Calculated properties

Compound; Symmetry; Functional; Atomic volume [A^3/atom]
SrS2O6 (strontium dithionate); R3; HSE06+D3; 19.0
In8Ag; I4/mmm; r²SCAN; 24.9
Ni5CoNb5Ti; Imm2; r²SCAN; 14.0
NbW3Co3NiGe4; Pm; HSE; 13.3
Pb2SeTe; R3m; LDA; 30.6
MnIrCoPb; Imm2; HSE12s; 16.3
CaAu4Cd2; I4/mmm; PET-MAD-S 1.6 (machine-learned potential); 20.3
Fe5B2Ge; I4/mcm; MACE-MPA-0 (machine-learned potential); 10.1